{"compound": "hexagonal BRu", "space_group": "P-6m2", "system": "at 3 GPa", "method": "r2SCAN", "relative change in volume ΔV/V0 [%]": -0.908}
{"compound": "trigonal BiGaHRb", "space_group": "P3m1", "method": "HSE06", "calculated E_gap [eV]": 0.3}
{"compound": "trigonal Ag3Co2Ru", "space_group": "P3m1", "method": "PET-OMat-S (machine-learned potential)", "min. optical phonon freq. at Γ (imag. as negative) [cm-1]": 37.65}
{"compound": "CaMg5Se6", "space_group": "C2/m", "system": "+1.6% biaxial strain in the (100) plane", "method": "r2SCAN", "hole effective mass (harmonic mean over directions) [mₑ]": 0.423, "strain-induced change in total energy [meV atom⁻¹]": 4.405, "average in-plane stress (tensile positive) [GPa]": 2.054}
{"compound": "tetragonal As5Ir5Ta4", "space_group": "I-4", "method": "HSE06", "mean atomic volume [Å³ per atom]": 19}
{"compound": "tetragonal Co2FeNPt", "space_group": "P4/mmm", "system": "at 9 GPa", "method": "LDA", "density of states within about 0.2 eV of the Fermi energy [states/eV per atom]": 0.979, "spin polarization P close to the Fermi level [%]": -42.45, "largest single-site spin moment (m_max) [Bohr magnetons]": 2.371}
{"compound": "rhombohedral Al4Co2Ni", "space_group": "R-3m", "method": "PBEsol", "heat of formation [eV per atom]": -0.5}
{"compound": "orthorhombic CdCu2SiTe4", "space_group": "Ama2", "system": "+6.75% shear strain between [100] and [010]", "method": "PET-OMat-S (machine-learned potential)", "strain-induced change in total energy [meV atom⁻¹]": 5.610, "shearing stress [GPa]": 0.907}
{"compound": "Pd6AlBi", "space_group": "Amm2", "method": "PET-OMat-S (machine-learned potential)", "remark": "without LO-TO splitting", "highest phonon wavenumber at q = 0 (without LO–TO splitting) [cm-1]": 218}
{"compound": "trigonal AlAsInP", "space_group": "P3m1", "system": "-3% uniaxial strain along [1-100]", "method": "MGGAC", "calculated lowest direct bandgap [eV]": 2.012}
{"compound": "Hf2Sn", "space_group": "I4/mmm", "system": "+3% biaxial strain in the (001) plane", "method": "HSE06", "mean atomic volume [Å³ per atom]": 23}
{"compound": "AgCuAlInTe4", "space_group": "I-4", "method": "HSE06", "mean atomic volume [Å³ per atom]": 31}
{"compound": "rhombohedral Al2NiRu4Ta", "space_group": "R-3m", "method": "SevenNet-l3i5 (machine-learned potential)", "C44 [GPa]": 47.12, "Poisson's ratio (Voigt–Reuss–Hill average)": 0.378, "isotropic aggregate VP [km/s]": 5.431, "transverse sound velocity vt of the polycrystalline aggregate [km/s]": 2.408, "θD from elastic constants [K]": 335.7}
{"compound": "monoclinic As3Mo2", "space_group": "C2/m", "system": "-0.8% biaxial strain in the (001) plane", "method": "PET-MAD-S 1.6 (machine-learned potential)", "strain-induced change in total energy [meV atom⁻¹]": 1.524, "average in-plane stress (tensile positive) [GPa]": -1.720}
{"compound": "rhombohedral Ni3PdSc4", "space_group": "R-3m", "system": "-3% biaxial strain in the (0001) plane, other dimensions held", "method": "r2SCAN", "mean nearest-neighbor separation [Å]": 2.673, "minimum first-shell distance around Ni [Å]": 2.665, "d_max from Ni to its first coordination shell [Å]": 3.128}
{"compound": "hexagonal AlYZn2", "space_group": "P63/mmc", "method": "HSE06", "mean atomic volume [Å³ per atom]": 19}
{"compound": "monoclinic La2LuO6Y", "space_group": "Pm", "method": "MACE-MPA-0 (machine-learned potential)", "min. optical phonon freq. at Γ (imag. as negative) [cm-1]": 70.22}
{"compound": "monoclinic Al2InP3", "space_group": "C2/m", "system": "at 1.5 GPa", "method": "TM", "remark": "doubtful", "hole effective mass (harmonic mean over directions) [mₑ]": 0.371}
{"compound": "orthorhombic CdPb3S4", "space_group": "Imma", "method": "r2SCAN", "calculated density [g/cm³]": 7.079, "mean nearest-neighbor separation [Å]": 2.765, "lattice parameter along the a axis [Å]": 5.913, "b-axis length [Å]": 5.916, "lattice constant c [Å]": 23.13}
{"compound": "Sr2CaBi2", "space_group": "Cmc21", "system": "+2% biaxial strain in the (001) plane", "method": "HSE06", "calculated E_gap [eV]": 0.4}
{"compound": "tetragonal GeMnSn", "space_group": "I4mm", "system": "spins up-up-down-down", "method": "r2SCAN", "remark": "doubtful", "relative total energy (ferromagnetic start = 0) [meV per Mn atom]": 89.21}
{"compound": "tetragonal AuGdMg2", "space_group": "I4/mmm", "method": "HSE06", "density of states within about 0.4 eV of the Fermi energy [states/eV per atom]": 0.285, "polycrystalline shear modulus in the Voigt-Reuss-Hill approximation [GPa]": 28.28, "Young's modulus (Voigt–Reuss–Hill average) [GPa]": 73.62, "maximum zone-centre vibrational frequency of the computational cell [cm-1]": 262.0, "largest single-site spin moment (m_max) [Bohr magnetons]": 7.324, "Poisson's ratio (Voigt–Reuss–Hill average)": 0.301}
{"compound": "spinel MgS4Sc2", "system": "-1.5% uniaxial strain along [001]", "method": "PBEsol", "calculated density [g/cm³]": 2.724, "mean nearest-neighbor separation [Å]": 2.470, "minimum first-shell distance around Sc [Å]": 2.556, "d_max from Sc to its first coordination shell [Å]": 2.566, "strain averaged over the two transverse directions [%]": 0.615}
{"compound": "trigonal Cl6PuTl2", "space_group": "P-3m1", "method": "PET-OMat-S (machine-learned potential)", "min. optical phonon freq. at Γ (imag. as negative) [cm-1]": -41.22}